ThMn₂Co₃ (space group P6/mmm), (11-21) slab
functional: r²SCAN
vacuum work function: 3.80 eV

ordered Na₂Se₀.₅S₀.₅ (space group P4/mmm)
functional: r²SCAN+rVV10
V/N: 24.1 A^3/atom

Fe₂Co (space group I4/mmm)
functional: r²SCAN
crystal density: 8.20 g cm⁻³
decomposition energy (negative if stable): -1 meV atom⁻¹
cohesive energy: 4.85 eV atom⁻¹
N(EF): 0.31 per eV per atom

Sm₂Mn₁₂P₇ (space group P-6)
functional: r²SCAN
remark: 4f moments left out
maximum atomic magnetic moment μ_max: 3.80 μ_B
saturation magnetization: 0.00 T
magnitude of the spin polarisation of the Fermi-level density of states: 0.00 %
energy advantage of parallel spin alignment over the best alternative arrangement: -109 meV per magnetic atom

BaPdAs2 (space group Cmcm), (061) surface
functional: r²SCAN
vacuum work function: 3.52 eV

distorted infinite-layer CaFeO₂, aluminum interstitial (Alᵢ)
functional: r²SCAN+U
remark: with one Fe atom pushed out of its site
volume occupied by a single inserted Al atom: 18.5 Å^3

MgAgAs-type hafnium nickel tin, (1 1 1) slab
functional: HSE06, as a correction to r²SCAN+rVV10
remark: from the mean of two faces 0.8 eV apart; about 0.5 eV more on a face of like energy
HSE06 ionisation potential (IP): 4.03 eV
hybrid-functional (HSE06) electron affinity at the most stable facet: 3.56 eV

Co₃Ru₄ (space group R-3m)
functional: r²SCAN
crystal density: 11.01 g cm⁻³
decomposition energy (negative if stable): 188 meV atom⁻¹
cohesive energy: 5.44 eV atom⁻¹
N(EF): 0.88 per eV per atom